[DFT (r2SCAN)] O3-NaCoO₂ (11-20) (R-3m, No. 166), 7.2 Å thick film (remark: doubtful: the run may have ended in a false, metastable or unconverged electronic or spin state): electron affinity = 4.29 eV
[DFT (LDA)] Bi₂Se₂Te (100) (Immm, No. 71), 12.7 Å thick film: electron affinity = 4.58 eV